First-principles data

Compound & Space group & System & Method & Remark & Result \\
\hline
monoclinic PbSnSSe & P2/m & substitutional Bi on the Pb site (Bi$_{\mathrm{Pb}}$) (next to 4 S and 2 Se), 1 of 8 replaced & DFT-r2SCAN & doubtful: the cells may differ in a second way, such as a distortion that only some of them made, so their differences needn't come from the stated change & cell parameter a 7.363 angstrom; unit cell dimension b 4.277 angstrom; c lattice constant 7.395 angstrom; ⟨d$_{NN}$⟩ (dopant site, 6-fold coordination) 2.923 angstrom; change in cell volume per atom 1.416 % \\
tetragonal titanium vanadium antimonide TiV$_5$Sb$_2$ & P-4m2 & substitutional Si on the Sb site (Si$_{\mathrm{Sb}}$), 1 of 8 replaced & optB88-vdW & doubtful: it includes the strain energy of another functional's geometry & substitution energy -1.05 eV \\